Calculated properties

Calculations on HBr adsorbed on bare Cu(111) (coverage 1.14 per nm², reacted: split into Br (on Cu) and H (on Cu), 1 Br-H bond opened) with RPBE (remark: the same calculation in r2SCAN+rVV10 missed its lab check; other products may be lower) yield a reactive adsorption energy from the gas (negative if exothermic) of -1.09 eV.

Calculations on N(CH3)2 adlayer on Si-terminated Mo5Si3(110) (in-plane cell area 1.01 nm²) with r2SCAN+rVV10//rev-vdW-DF2 (remark: not checked against measurements; the surface itself rearranges; a forced packing, past saturation) yield a mean formation energy per adsorbate (8.0 per nm², against CH4(g), NH3(g) and H2(g)) of 3.15 eV.

Calculations on a Ge dangling bond (backed by three Ge) with added OH near the interface of Al2O3 on Ge(001) (interface 2 (lower Ge(001) face in contact with Al2O3), 0.5 Å into the Ge) with HISS (remark: one site in one model; shallow levels aren't counted; a lower structure may be missing) yield a stable charge across the gap of Ge of 0.00 e.

With HISS + transition-state theory with a kT/h prefactor, we obtain for an N vacancy near the interface of h-BN on monolayer MoS2 (1.8 Å into the h-BN from interface 1, total charge +1, reaction: the N vacancy + H2 → 2 H on its cations) (remark: one path at one site in one model; an end point may not be fully relaxed; may include a change elsewhere in the stack; not checked against measurements) a log10 of the zero-point-corrected forward rate per second (at 125 °C) of 10.3, a log10 of the zero-point-corrected forward rate per second (at 400 °C) of 11.6, a log10 of the zero-point-corrected reverse rate per second (at 125 °C) of -15.0 and a log10 of the zero-point-corrected reverse rate per second (at 400 °C) of -3.3.

Calculations on an In atom (bonded to 6 O; 2.73 Å from the defect) at interstitial H (charge +1; as a hydroxyl; nearest metals In at 2.6 Å, Zn at 2.6 Å, In at 2.7 Å, In at 2.9 Å and In at 3.0 Å) in a-InZnO (In:Zn = 1:1) with r2SCAN (remark: not checked against measurements; a learned potential made the glass; includes a lasting rearrangement of the glass; without the cell's charged background, about 0.2 eV higher per unit of positive charge; with the core hole its sign may differ) yield an initial-state In 1s binding-energy shift (relative to its element's mean in the defect-free film) of 0.15 eV and an initial-state In 1s binding-energy shift (relative to the same atom without the defect) of 0.19 eV.

With r2SCAN+rVV10, we obtain for Hf-substituted wurtzite GaN (cation-site fraction 6.25%) with compensating cation vacancies (cation-site fraction 2.08%) (stress-free, single Ga44Hf3N48 special quasirandom structure, collective polarization reversal through the hexagonal-BN-like intermediate) a volume per cation site (at the transition state) of 22.60 Å³, a c/a ratio (at the transition state) of 1.425 and a calculated band gap (at the transition state) of 1.80 eV.

Calculations on Heusler Cu2ZrAl in Fm-3m with r2SCAN + Boltzmann transport (remark: this method missed its lab check) yield an electron mean free path at 295 K, as ρλ over the phonon-limited resistivity of 7.29 nm and a current-weighted electron mean free path at 295 K of 7.43 nm.

Calculations on H atoms randomly occupying interstitial sites in ruthenium aluminide in Pm-3m (2.8 defects per 100 lattice sites, static lattice, directionally averaged) with PBEsol + Kubo-Greenwood (remark: not checked against measurements) yield a residual resistivity of 2.2 μΩ cm and a residual resistivity per defect concentration of 0.78 μΩ cm per % of sites.

With r2SCAN, we obtain for Lu,Ta-codoped polar orthorhombic Hf0.5Zr0.5O2 (Pca2₁) with 12.5% Lu and 12.5% Ta on the cation sites (fully relaxed, single Hf12Zr12Lu4Ta4O64 SQS) a mean static permittivity (at fixed strain) of 24.3, a static permittivity along the long axis a (at fixed strain) of 21.2, a static permittivity along b (at fixed strain) of 26.8 and a static permittivity along the polar axis c (at fixed strain) of 25.0.

Calculations on W_Ta in a-TaC (mean of the per-site values) with r2SCAN (remark: not checked against measurements; a learned potential made the glass) yield a substitution energy (against bulk W and bulk Ta) of 1.20 eV.

Calculations on anatase-type TiO2 with Ti-site co-doping by 4 In and 4 Ta per 8 formula units (space group P2/c, lowest-energy configuration sampled, fully relaxed at zero pressure, a ≤ b in the parent anatase frame) with r2SCAN+rVV10 (remark: not checked against measurements) yield a lattice constant a of 3.959 Å, a lattice constant b of 3.959 Å, a lattice constant c of 10.507 Å, a volume per formula unit of 41.16 Å³ and a largest deviation of a cell angle from 90° of 0.6 degrees.

Calculations on GaN (wurtzite), Zn content 16.7% and Zr content 16.7% of cation sites (stress-free, single Ga32Zn8Zr8N48 special quasirandom structure, collective polarization reversal through the hexagonal-BN-like intermediate) with LDA (remark: the same calculation in r2SCAN+rVV10 missed its lab check; real films switch at far lower fields) yield an intrinsic coercive field from the path's steepest slope (forward) of 23.6 MV/cm and an intrinsic coercive field from the path's steepest slope (backward) of 24.7 MV/cm.

Calculations on the reaction O-H* + GaEt3 → O-GaEt2* + C2H6 (first ligand exchange) on hydroxylated rutile SnO2(110) at terminal and bridging OH coverages of 4.7 and 4.7 per nm² (A = 1.29 nm² per surface cell) with transition-state theory on rev-vdW-DF2//r2SCAN+rVV10 (remark: r2SCAN+rVV10 missed its lab check on barriers; other bonds change too; sensitive to the slab's thickness) yield a log10 of the rate constant of crossing the barrier in s⁻¹ (from the adsorbed state, 100 °C) of 7.4, a log10 of the rate constant of crossing the barrier in s⁻¹ (from the adsorbed state, 200 °C) of 8.5, a log10 of the rate constant of crossing the barrier in s⁻¹ (from the adsorbed state, 300 °C) of 9.3 and a log10 of the rate constant of crossing the barrier in s⁻¹ (from the adsorbed state, 400 °C) of 9.8.

Calculations on the bond scission of adsorbed CH2C(O)O that gives CHC(O)O* and H* on iridium (211) with RPBE//rev-vdW-DF2 yield an activation barrier from the adsorbed reactant of 0.35 eV.

Calculations on a Ga atom (bonded to 4 O; 3.28 Å from the defect) at interstitial H (charge -1; as H on metal; nearest metals Zn at 1.6 Å, Zn at 1.7 Å, In at 2.3 Å, Ga at 3.3 Å and Zn at 3.5 Å) in low-density a-InGaZnO4 model with ρ = 5.53 g·cm⁻³ with HSE06 on r2SCAN geometries (remark: such values missed their lab check; a learned potential made the glass; usually not the lowest form at this charge) yield a quadrupole coupling C_Q of ⁷¹Ga of 13.9 MHz.

Calculations on the reaction MoOF4 → MoOF3* + F* at a full inhibitor layer of acetylacetone (enol) (bound by Hacac → C5H7O2* + ½ H2; 3.3 per nm²), less one molecule per cell, on bare Mo(110) (1.54 nm² cell) with rev-vdW-DF2//r2SCAN+rVV10 (remark: not checked against measurements; its electronic state is in doubt) yield a reaction energy (from the separated reactants to the adsorbed products) of -2.66 eV.